Formula; Space group; Theory; Atomic volume [Å³ per atom]
Hf1 S5 Se3 Sn3; R3m; HSE06 hybrid DFT; 24.9